Crystal & Symmetry & System & Method & Remark & Result \\
\hline
amorphous In-Ga-Zn oxide (In:Ga:Zn = 10:1:1) & - & O atom (bonded to 3 In; 3.03 Å from the defect) at interstitial H (charge -1; as H on metal; nearest metals In at 1.8 Å, In at 2.1 Å, Ga at 2.9 Å, In at 3.6 Å and In at 3.7 Å) & DFT-r2SCAN & such values missed their lab check; a learned potential made the glass; usually not the lowest form at this charge & C_Q(¹⁷O) 3.95 MHz; quadrupole asymmetry parameter η 0.20 \\
substitutional Te on the P site in freestanding single-layer black phosphorus & - & - & rev-vdW-DF2 & - & favored charge state with the Fermi energy at the gap centre 0.00 e \\
wurtzite Al0.75Sc0.25N with 2.08% Mg and 2.08% Hf on the cation sublattice & - & no applied stress, one SQS realization with cell contents Al34Sc12HfMgN48 & r²SCAN+rVV10 & - & average Bader charge of Al 2.49 e; average Bader charge of Sc 1.89 e; average Bader charge of Mg 1.69 e; average Bader charge of Hf 2.35 e; average Bader charge of N -2.32 e \\
5-atom cluster of tin on an α-cristobalite SiO2(101) slab terminated with 4.9 single silanols nm⁻² & - & adsorbed without reacting with the surface & DFT-PBEsol & the same calculation in r2SCAN+rVV10 missed its lab check; the flat form isn't level & energy of the heaped or upright form less the flat-lying form -0.55 eV \\
amorphous hydrogenated silicon-rich nitride (SiN:H) with 13 atomic percent hydrogen (simulation cell Si52N56H16) & - & reaction Si-N + H2O → Si-OH + H-N of one molecule with one Si-N bond, attack on Si bonded to 4 N, cleaving one typical 1.71 Å bond to N that links 3 Si, at 105° and 117° to that bond & rev-vdW-DF2 on r²SCAN+rVV10 geometries & not checked against measurements; the glass is a bond-switching model & ΔE(free molecule + empty glass → pre-reaction complex) -0.44 eV \\
Cl-terminated Si0.5Ge0.5(100)-(2×1) (one Cl per dimer atom) & - & SiH4 adsorbed, cell footprint 1.22 nm² & HSE06-D3(BJ)//r²SCAN+rVV10 & not checked against measurements; one random arrangement of the alloy & molecular adsorption energy (negative if bound) -0.18 eV \\
SrCu2Si2 & I4/mmm & (111) top surface, current in that plane and perpendicular to [1-10], single crystal with fully diffuse surfaces & r²SCAN + a Boltzmann size-effect model & not checked against measurements; its bulk resistivity comes from a calculation that missed its lab check & 295 K resistivity of a square nanowire, 5 nm × 5 nm cross-section 26.9 μΩ-cm; 295 K resistivity of a square nanowire, 10 nm × 10 nm cross-section 17.2 μΩ-cm; 295 K resistivity of a square nanowire, 20 nm × 20 nm cross-section 12.4 μΩ-cm \\
polar o-Hf0.5Zr0.5O2 with 3.12% of the cations replaced by Sr and 1.56% of the O sites left vacant as compensation & - & biaxially strained (+1%) (001) film, one Zr16Hf15SrO63 special quasi-random supercell, monodomain state, direction 1 the long axis and direction 3 the polar axis, with P measured from fluorite & DFT-PBEsol & not checked against measurements & C44 80 GPa; C55 73 GPa; C66 104 GPa \\
MoOCl(ad) → MoCl(ad) + O(ad) on β-Mo2N(001) (Mo/N-terminated) & - & - & harmonic transition-state theory on RPBE//rev-vdW-DF2 & - & log10 k_fwd (s⁻¹) at 200 °C -5.4; log10 k_fwd (s⁻¹) at 300 °C -2.2; log10 k_fwd (s⁻¹) at 400 °C 0.1; log10 of the site-normalized backward rate constant in s⁻¹ at unit coverages, 300 °C 6.9 \\
low-density amorphous InGaZnO4 (5.53 g/cm³) & - & O atom (bonded to 2 In and 1 Zn at 1.88 to 2.13 Å), melt-quench model no. 8, without defects & HSE06 on r²SCAN geometries & such values missed their lab check; a learned potential made the glass & C_Q(¹⁷O) 5.43 MHz \\
SiClOH/Mo3Si(110) (Si-terminated) & - & - & r²SCAN+rVV10//rev-vdW-DF2 & the same calculation in rev-vdW-DF2 missed its lab check & formation energy referenced to gas-phase H2O, SiH4, HCl and H2 -2.59 eV \\
bare anatase TiO2(001) & - & etch step *TiF + HF(g) → *TiF-F + H (on 1 OH) (HF splitting its H-F bond; once the site has reacted with 1 HF), 1.28 nm² cell & HSE06-D3(BJ)//r²SCAN+rVV10 & not checked against measurements & E_ads before reaction (negative = bound) -0.64 eV; reaction energy relative to the separated reactants -0.70 eV \\
Br + Tl system (two neutral atoms in free space) & - & lowest electronic state found, head-on collision, vs. center-of-mass energy & scalar-relativistic CCSD(T) & not checked against measurements & r_min at 300 eV 0.958 Å; r_min at 1000 eV 0.710 Å; r_min at 3000 eV 0.518 Å \\
gas-phase reaction Zr(NH2)3(NMe2) → Zr(NH2)2(NMe2) + NH2 & - & - & a collision-limit estimate on r²SCAN-D4//PBE0-D3(BJ) & not checked against measurements & upper-limit estimate of log10(k∞ / s⁻¹) at T = 200 °C -25.2; upper-limit estimate of log10(k∞ / s⁻¹) at T = 300 °C -17.7; upper-limit estimate of log10(k∞ / s⁻¹) at T = 400 °C -12.5 \\
anatase TiO2 co-doped with 1 P on Ti and 1 N on O sites per 8 formula units & - & most stable arrangement identified, P1 cell fully relaxed at 0 GPa, ideal anatase axis convention with a ≤ b & DFT-PBEsol & not checked against measurements; includes local shifts around the defects & average polar displacement of Ti along a 0.068 Å; avg. Ti polar shift ∥ b 0.011 Å; average Ti polar off-centering along c 0.044 Å \\
Ga2O3 (amorphous) & - & Ga atom (with a share of the trapped electrons; neighbours O at 1.87, 1.90 and 1.94 Å; nearest metal Ga at 2.39 Å; 4.55 Å from the defect) at interstitial H (charge -1; as a hydroxyl; nearest metals Ga at 2.5 Å, Ga at 2.5 Å, Ga at 2.8 Å, Ga at 3.0 Å and Ga at 3.0 Å) & r²SCAN ΔSCF & not checked against measurements; a learned potential made the glass; metals trap two of the electrons, and in HSE06 such forms are almost never as stable as charge +1; includes a lasting rearrangement of the glass; without the cell's charged background, about 0.2 eV higher per unit of positive charge & ΔBE(Ga 2p) relative to the Ga mean in the defect-free film -0.29 eV \\